Compound; Symmetry; Method; Result
Rb2LiTiCl6; C2/m; r2SCAN+U+rVV10; "Rb 4p electron count per atom (filled states) 6.0; Rb 4p-band center vs. VBM (occupied states) -10.20 eV; Ti 3d electron count per atom (filled states) 2.4; Cl 3p electron count per atom (filled states) 5.6; Cl 3p-band center vs. VBM (occupied states) -3.02 eV"
LaPd5Sb2; Immm; DFT (r2SCAN); "Sb 5s electron count per atom (filled states) 1.5; barycentre of the filled part of the Sb 5s band referenced to the Fermi energy -10.18 eV; Sb 5p electron count per atom (filled states) 3.4; barycentre of the filled part of the Sb 5p band referenced to the Fermi energy -3.88 eV"
Cr3TeI7; P3m1; r2SCAN+U+rVV10; "I 5p electron count per atom (filled states) 5.3; I 5p-band center vs. VBM (occupied states) -2.33 eV"
BaNiZnGa2; P4/mmm; DFT (r2SCAN); "Ga 4s electron count per atom (filled states) 1.5; barycentre of the filled part of the Ga 4s band referenced to the Fermi energy -6.29 eV; Ga 4p electron count per atom (filled states) 2.5; barycentre of the filled part of the Ga 4p band referenced to the Fermi energy -2.74 eV"